{"compound": "near-interfacial V_O in an amorphous Y₂O₃/SiO₂ bilayer, both layers amorphous", "system": "site with 2 Si and 1 Y neighbors in amorphous SiO₂, 1.3 Å away from interface 1", "method": "r2SCAN", "remark": "one site in one model; a metastable level in HSE06; includes a wider rearrangement of the stack; not converged with the cell's size; the same calculation in HSE06 missed its lab check", "ε(+2/+1) − E_VBM, a-Y₂O₃ [eV]": 1.93, "ε(+1/0) − E_VBM, a-Y₂O₃ [eV]": 1.06}